Simulation summary

HSE06 hybrid DFT predicts that an As vacancy with added H near the interface of Al2O3 on As-terminated In0.5Ga0.5As(001) (1.1 Å into the In0.5Ga0.5As from interface 1, the upper As-terminated (001) face of In0.5Ga0.5As against Al2O3) (remark: one site in one model; not checked against measurements) has a H binding energy, E_F at the valence band top of In0.5Ga0.5As, reference interstitial H 9.1 Å into In0.5Ga0.5As, positive when bound of 1.11 eV, a binding energy of H (positive for bound) referenced to the H interstitial 9.1 Å deep in In0.5Ga0.5As, E_F at midgap of In0.5Ga0.5As of 1.45 eV and a ΔE_b (positive if bound) with respect to H_i 9.1 Å deep in the In0.5Ga0.5As, E_F = E_CBM(In0.5Ga0.5As) of 1.45 eV.
r2SCAN+rVV10 gives the cobalt precursor CCTBA adsorbed on a clean aluminum (111) surface (coverage 0.91 × 10¹⁴ cm⁻², molecular state) (remark: at best metastable, as a reacted form is lower in r2SCAN+rVV10; some Bader basins are ill defined) an adsorbate net charge from Bader analysis of -0.14 e.
optB88-vdW//rev-vdW-DF2 gives the N adatom on acetylacetonate-covered Ru(0001) (2.5 ligands nm⁻²) (1.59 nm² cell, acac: acetylacetonate) (remark: the same calculation in rev-vdW-DF2 missed its lab check on clean surfaces; the clean surface's cell may differ in width) an adsorption energy penalty vs. the clean surface (positive = weaker binding) of 0.12 eV.
DFT (PBEsol) gives the band of the Si-N stretch of NH2 bonded to Si (3 modes per cell) at the reacting site before the step N-H* + Hf(OMe)4 → N-Hf(OMe)3* + MeOH on β-Si3N4(0001) (NH2: 6.0 nm⁻², NH: 6.0 nm⁻²) (simulation cell of 1.5 nm²) (remark: not checked against measurements) a surface-normal component of the infrared intensity per cell of 50 km/mol.